First-principles data

optPBE-vdW predicts that tetragonal Au2VNb [P4/mmm, no. 123] (-0.75% biaxial strain in the (110) plane) has a density of states within about 0.2 eV of the Fermi level of 1.181 states/eV per atom and a mean Fermi velocity of 3.230 10⁵ m/s.

AM05 gives hexagonal Ga2Ni4ScY [P-6m2, no. 187] a density of states within about 0.2 eV of the Fermi level of 0.626 states/eV per atom.

hybrid DFT (HSE06) gives tetragonal NiTa [P4/nmm, no. 129] a density of states within about 0.2 eV of the Fermi level of 0.406 states/eV per atom, a mean Fermi velocity of 5.300 10⁵ m/s, a shear modulus (Hill average) of 97.03 GPa, a Young's modulus (Hill average) of 255.1 GPa, an elastic constant C11 of 319.6 GPa and an elastic constant C12 of 192.1 GPa.

rMS-RPBEl gives tetragonal Al4Mg [I4/m, no. 87] a density of states within about 0.2 eV of the Fermi level of 0.413 states/eV per atom.

vdW-DF2 predicts that PtIrGe2 [Pmc21] has a density of states within about 0.2 eV of the Fermi level of 0.218 states/eV per atom.

DFT (r2SCAN) predicts that ZrAuAl [P63/mmc] (+3% uniaxial strain along [11-20]) has a density of states within about 0.2 eV of the Fermi level of 0.832 states/eV per atom, an energy relative to the unstrained cell of 8.674 meV/atom and a uniaxial stress, positive in tension of 3.645 GPa.

mBEEF gives Ti3Mo3Ge2Si [P-62m] (+1% uniaxial strain along [0001]) a density of states within about 0.2 eV of the Fermi level of 0.796 states/eV per atom, an energy relative to the unstrained cell of 0.798 meV/atom and a uniaxial stress, positive in tension of 1.977 GPa.

DFT (r2SCAN) predicts that cubic Zn2AuSc [Fm-3m, no. 225] has a density of states within about 0.2 eV of the Fermi level of 0.278 states/eV per atom, a mean Fermi velocity of 6.940 10⁵ m/s, a Drude plasma energy (mean over directions) of 4.738 eV and a resistivity times mean free path, ρλ (mean over directions) of 15.67 10⁻¹⁶ Ω m².

DFT (PBEsol) gives monoclinic NbSi3C4 [Cm, no. 8] a density of states within about 0.2 eV of the Fermi level of 0.351 states/eV per atom.

r2SCAN+rVV10 predicts that trigonal SnWS2Se2 [P-3m1, no. 164] has a density of states within about 0.2 eV of the Fermi level of 0.231 states/eV per atom.

WC predicts that Ta3Sn [Pm-3n] (-3.6% biaxial strain in the (001) plane) has a density of states within about 0.2 eV of the Fermi level of 0.984 states/eV per atom.

hybrid DFT (HSE06) gives Ta2Li [P21/m] (at 5 GPa) a density of states within about 0.2 eV of the Fermi level of 0.760 states/eV per atom.

MS1 predicts that cubic Au5Y [F-43m, no. 216] has a density of states within about 0.2 eV of the Fermi level of 0.491 states/eV per atom.

DFT (PBEsol) gives TaV3 [Fm-3m] a density of states within about 0.2 eV of the Fermi level of 1.720 states/eV per atom, a mean Fermi velocity of 3.841 10⁵ m/s, a Drude plasma energy (mean over directions) of 7.750 eV and a resistivity times mean free path, ρλ (mean over directions) of 3.788 10⁻¹⁶ Ω m².

HSEsol gives TbRu2B2 [I4/mmm] (-1.5% uniaxial strain along [110]) a density of states within about 0.2 eV of the Fermi level of 0.270 states/eV per atom, a spin polarisation near the Fermi level of 8.90 % and a largest spin moment on one atom of 6.054 μB.

DFT (PBEsol) predicts that hexagonal Pt2AsTe [P-6m2, no. 187] has a density of states within about 0.2 eV of the Fermi level of 0.635 states/eV per atom, a mean Fermi velocity of 5.297 10⁵ m/s, a Drude plasma energy (mean over directions) of 6.309 eV, a Drude plasma energy (in the basal plane) of 6.023 eV, a Drude plasma energy (along c) of 6.845 eV and a resistivity times mean free path, ρλ (mean over directions) of 9.351 10⁻¹⁶ Ω m².